Computed values

orthorhombic PbSrSiO$_{4}$ (P2$_{1}$2$_{1}$2$_{1}$, #19)
functional: DFT-r2SCAN
maximum polar-mode LO frequency ω$_{LO}$: 971 cm^-1

monoclinic Mo$_{2}$YCsO$_{8}$ (P2/c, #13)
functional: DFT-r2SCAN
maximum polar-mode LO frequency ω$_{LO}$: 966 cm^-1

Ba2V3O9 (P21)
functional: PBEsol+U
maximum polar-mode LO frequency ω$_{LO}$: 953 cm^-1

orthorhombic ordered La$_{2}$Se$_{0.5}$S$_{2.5}$ (Immm, #71)
functional: r2SCAN and r2SCAN+rVV10
maximum polar-mode LO frequency ω$_{LO}$: 325 cm^-1

ε-GaSe
functional: r2SCAN and r2SCAN+rVV10
maximum polar-mode LO frequency ω$_{LO}$: 252 cm^-1

orthorhombic MnNaAsO$_{4}$ (Pnma, #62)
functional: r2SCAN+U and HSE06
maximum polar-mode LO frequency ω$_{LO}$: 894 cm^-1

trirutile Li$_{2}$GeF$_{6}$
functional: DFT-r2SCAN
maximum polar-mode LO frequency ω$_{LO}$: 686 cm^-1

trigonal Al$_{2}$CaSi$_{2}$O$_{8}$ (P-3c1, #165)
functional: DFT-r2SCAN
maximum polar-mode LO frequency ω$_{LO}$: 1275 cm^-1

monoclinic Ba$_{3}$As$_{14}$ (P2$_{1}$/c, #14)
functional: r2SCAN and r2SCAN+rVV10
maximum polar-mode LO frequency ω$_{LO}$: 264 cm^-1

CdSiN2 (Pna21)
functional: DFT-r2SCAN
maximum polar-mode LO frequency ω$_{LO}$: 1018 cm^-1

orthorhombic TiP$_{2}$S$_{6}$ (Fdd2, #43)
functional: r2SCAN and r2SCAN+rVV10
maximum polar-mode LO frequency ω$_{LO}$: 623 cm^-1

rhombohedral In$_{2}$MgN$_{2}$ (R-3m, #166)
functional: DFT-r2SCAN
maximum polar-mode LO frequency ω$_{LO}$: 547 cm^-1